{"formula": "thermally activated (plasma-free) ALD of TiN on TiN(100) exposing both N and Ti, exposures in the order Ti(C6H6)2, H2, NH3", "case": "doses: 10 Pa for 2 s then 100 Pa for 10 s then 100 Pa for 10 s, with 5 s purges", "xc": "a mean-field microkinetic model on r2SCAN+rVV10//rev-vdW-DF2 (worse than guessing on published processes)", "remark": "this model missed its lab check; the model lacks some of a nitride's states, so a lack of growth may be false; growth from the precursor alone may be false; the model has no sink for the precursor's carbon, so any that stays limits growth; no sign that the precursor is stable", "high-temperature end of the ALD window for a scan from 50 to 400 °C [°C]": 350}
{"formula": "thermal ALD of Rh on Rh(100) from Rh(CH2CHCHCH2)Cp, then H2", "case": "doses: 10 Pa for 2 s then 100 Pa for 10 s, with 5 s purges", "xc": "a mean-field microkinetic model on r2SCAN+rVV10//rev-vdW-DF2 (worse than guessing on published processes)", "remark": "this model missed its lab check; the precursor already loosens a ligand as it lands; the model has no sink for the precursor's carbon, so any that stays limits growth; no sign that the precursor is stable; the window has gaps", "high-temperature end of the ALD window for a scan from 50 to 400 °C [°C]": 400}
{"formula": "thermal Ir ALD process (precursor: 1-ethylcyclopentadienyl-1,3-cyclohexadieneiridium(I), reactant: H2O, substrate: Ir(211))", "case": "doses: 10 Pa for 2 s then 100 Pa for 10 s, with 5 s purges, chd: 1,3-cyclohexadiene", "xc": "a mean-field microkinetic model on optB88-vdW//rev-vdW-DF2 (worse than guessing on published processes)", "remark": "this model missed its lab check; every site acts as a step edge in the model; the precursor already loosens a ligand as it lands; the model has no sink for the precursor's carbon, so any that stays limits growth; no sign that the precursor is stable; near this end, growth that counts as self-limited may still rise with the dose", "high-temperature end of the ALD window for a scan from 50 to 400 °C [°C]": 375}
{"formula": "thermal atomic layer deposition of Ru on Ru(10-11) from Ru(dmbd)(CO)3 and O3, with the metal precursor dosed first", "case": "doses: 10 Pa for 2 s then 100 Pa for 10 s, with 5 s purges, dmbd: 2,3-dimethylbutadiene", "xc": "a mean-field microkinetic model on rev-vdW-DF2 (worse than guessing on published processes)", "remark": "this model missed its lab check; the precursor already loosens a ligand as it lands; the model has no sink for the precursor's carbon, so any that stays limits growth; no sign that the precursor is stable; saturation is unsure, as dense layers rebuild the surface; rests on which adsorbates are assumed to crowd each other; the precursor may go on decomposing, so the real window may end far lower; the film may be impure", "high-temperature end of the ALD window for a scan from 50 to 400 °C [°C]": 400}
{"formula": "thermal Pt ALD on Pt(111) with [Pt(CH3)2(cod)] as precursor and NH3 as co-reactant", "case": "doses: 10 Pa for 2 s then 100 Pa for 10 s, with 5 s purges, cod: 1,5-cyclooctadiene", "xc": "a mean-field microkinetic model on r2SCAN+rVV10//rev-vdW-DF2 (worse than guessing on published processes)", "remark": "this model missed its lab check; the precursor already loosens a ligand as it lands; the model has no sink for the precursor's carbon, so any that stays limits growth; no sign that the precursor is stable", "high-temperature end of the ALD window for a scan from 50 to 400 °C [°C]": 400}